Computed values

We ran DFT-LDA on P substituting for O in a sheet of MoTlOCl4 (1 in 4) and found that its M_tot per cell is 3 μB and its max. atomic spin moment m_s is 0.861 μB.
We ran HSE03 on Sr at the Rb position in tetragonal Rb2VCl4Br2 in I4/mmm, #139 (on 1 of 8 sublattice sites) and found that its M_tot per cell is 5 μB and its max. atomic spin moment m_s is 1.787 μB.
When a neutral Sc monovacancy (site 1 of 5) in monoclinic Sc7AlN8 in P2/m, #10 (supercell of 32 atoms) is calculated with hybrid DFT (HSE06) (remark: doubtful), the M_tot per cell is 0.250 μB and the max. atomic spin moment m_s is 0.272 μB.
We ran DFT (r2SCAN) on Zn at the Ge position (6-fold site) in orthorhombic CaGe2O5 in Pbam, #55 (on 1 of 8 sublattice sites) and found that its M_tot per cell is 2 μB and its max. atomic spin moment m_s is 0.405 μB.
When a neutral Se monovacancy (site 3 of 5) in orthorhombic SnGe7Se7Te in Pmm2, #25 (supercell of 32 atoms) is calculated with revTPSS, the M_tot per cell is 0.000 μB and the max. atomic spin moment m_s is 0.000 μB.
We ran OFR2 on a neutral Zn vacancy (site 2 of 7) in Zn7S6Se in R3m (42-atom cell) (remark: doubtful: the moment doesn't fit the electron count, so bands are partly filled on this k-mesh) and found that its M_tot per cell is 0.891 μB and its max. atomic spin moment m_s is 0.122 μB.
When Ti at the Ni position in rhombohedral Ba3NiO4 in R-3c, #167 (on 1 of 4 sublattice sites) is calculated with DFT (PBEsol), the M_tot per cell is 6 μB.
When Ta substituting for Ni in wolframite-type NiMoO4 in P2/c (1 in 4) is calculated with r²SCAN+rVV10 (remark: not the ground state; doubtful: the run may have ended in a false, metastable or unconverged electronic or spin state), the M_tot per cell is 5 μB.
When Mo at the Ti position in tetragonal Zn2TiO4 in P4322, #95 (on 1 of 4 sublattice sites) is calculated with mBJ, the M_tot per cell is 2 μB and the max. atomic spin moment m_s is 1.700 μB.
We ran DFT (PBEsol) on Au at the Mg position (site 2 of 2) in orthorhombic MgS in Pmmn, #59 (on 1 of 24 sublattice sites) and found that its M_tot per cell is 1 μB and its max. atomic spin moment m_s is 0.260 μB.
We ran r²SCAN-L on Bi at the Si position in pyrite-type SiN2 (on 1 of 16 sublattice sites) and found that its M_tot per cell is 1 μB and its max. atomic spin moment m_s is 0.196 μB.
When In at the Ge position (site 2 of 2) in rhombohedral Ge2Bi2Te5 in R3m, #160 (on 1 of 8 sublattice sites) is calculated with DFT-LDA (remark: doubtful), the M_tot per cell is 0.000 μB and the max. atomic spin moment m_s is 0.000 μB.
When neutral Mn on the Sn site in rhombohedral ZnMn2SnO6 in R3, #146 (supercell of 40 atoms) is calculated with BLYP, the M_tot per cell is 35 μB and the max. atomic spin moment m_s is 4.185 μB.
We ran DFT (PBEsol) on Mn at the Cu position in stannite-type Cu2CoSnS4 (on 1 of 8 sublattice sites) (remark: doubtful: the moment doesn't fit the electron count, so bands are partly filled on this k-mesh) and found that its M_tot per cell is 4.533 μB and its max. atomic spin moment m_s is 3.844 μB.
When Cr at the Mn position in defect chalcopyrite MnGa2Se4 (on 1 of 5 sublattice sites) is calculated with vdW-DF-cx, the M_tot per cell is 24 μB and the max. atomic spin moment m_s is 4.410 μB.
We ran DFT (PBEsol) on a neutral I monovacancy (next to 1 Ge and 2 Sr) in a sheet of SrGe2I6 (supercell of 27 atoms) and found that its M_tot per cell is 1 μB and its max. atomic spin moment m_s is 0.140 μB.
When Cd substituting for Cu (site 2 of 2) in Cu2SnCl6 in R3 (1 in 8) is calculated with r²SCAN+D3(BJ), the M_tot per cell is 1 μB and the max. atomic spin moment m_s is 0.216 μB.
When Sb at the Zn position in rhombohedral La2ZnCrO6 in R-3, #148 (on 1 of 4 sublattice sites) is calculated with MVS, the M_tot per cell is 11 μB and the max. atomic spin moment m_s is 2.650 μB.
When Se at the N position in monoclinic Ba3NF3 in P21/m, #11 (on 1 of 4 sublattice sites) is calculated with optB88-vdW (remark: doubtful: the moment doesn't fit the electron count, so bands are partly filled on this k-mesh), the M_tot per cell is 0.704 μB and the max. atomic spin moment m_s is 0.143 μB.
When O substituting for Cl in Cs2SnCl4Br2 in I4/mmm (1 in 16) is calculated with DFT (r2SCAN), the M_tot per cell is 1 μB and the max. atomic spin moment m_s is 0.775 μB.
When P at the S position (site 5 of 7) in trigonal Cd5Zn3S7Se in P3m1, #156 (on 1 of 21 sublattice sites) is calculated with DFT (r2SCAN) (remark: doubtful: the moment doesn't fit the electron count, so bands are partly filled on this k-mesh), the M_tot per cell is 0.510 μB and the max. atomic spin moment m_s is 0.124 μB.
We ran MS1 on Mg substituting for Ag in NaAg3TiTe4 in P-43m (1 in 12) and found that its M_tot per cell is 1 μB and its max. atomic spin moment m_s is 0.555 μB.
When P at the Se position in tetragonal CdZn2SSe2 in I-4m2, #119 (on 1 of 10 sublattice sites) is calculated with DFT (PBEsol), the M_tot per cell is 0.909 μB and the max. atomic spin moment m_s is 0.211 μB.
We ran DFT (r2SCAN) on a neutral Na monovacancy in monoclinic NaGaAs in C2/m, #12 (supercell of 36 atoms) (remark: doubtful) and found that its M_tot per cell is 0.000 μB and its max. atomic spin moment m_s is 0.000 μB.